First-principles data

Q: What does WC give for Zr substituting for Ti in TiSi in Cmmm (25% Zr)?
A: The average DOS within approximately ±0.4 eV of the Fermi level is 0.569 states/eV per atom.